According to rev-vdW-DF2 on r²SCAN+rVV10 geometries, the reaction Si-O + HBr → Si-Br + H-O of one molecule with one Si-O bond in a-La₂Si₂O₇ (a single typical 1.66 Å bond between the attacked Si (bound to 4 O) and the leaving O (bound to 2 Si, bond angle 118°)) (remark: barely checked against measurements; a learned potential made the glass; other bonds change too; probably about 0.2 eV too low, to judge by coupled cluster on molecules; the search is unsure in glasses with a metal; the highest of 3 saddles; a higher saddle may lie on the way) has a transition-state energy (relative to the free gas and the empty glass) of 2.09 eV.
According to HSE06-D3(BJ)//r²SCAN+rVV10, the reaction AlCH3(g) + H* → AlH(CH3)* (insertion in a surface bond) at a surface In atom on hydrogen-terminated InN(0001) surface (fractional H surface coverage 0.75, slab supercell with 1.30 nm² surface area per side) (remark: not checked against measurements; a carrier lies partly on the slab's underside) has a transition-state energy (relative to the separated reactants) of -2.06 eV and a reverse barrier of 0.60 eV.